[DFT-r2SCAN] indium monoarsenide: net spin moment = 0.00 μ_B/atom
[DFT-r2SCAN] cubic Y12MgNi6 in Im-3, cubic (remark: the magnetic order is undecided): net spin moment = 0.09 μ_B/atom
[DFT-r2SCAN] tetragonal In2SbP in I-42d, tetragonal: net spin moment = 0.00 μ_B/atom
[DFT-r2SCAN] hexagonal KSnAs in P63mc, hexagonal: net spin moment = 0.00 μ_B/atom
[r2SCAN+U] AgNiF5 in C2/c: net spin moment = 0.00 μ_B/atom
[r2SCAN+rVV10] AgCuCdSiTe4 in I-4: net spin moment = 0.00 μ_B/atom
[r2SCAN+rVV10] Rb4P2Se9 in C2/c: net spin moment = 0.00 μ_B/atom
[r2SCAN+rVV10] tetragonal Y3ZrO in P4/mmm, tetragonal: net spin moment = 0.00 μ_B/atom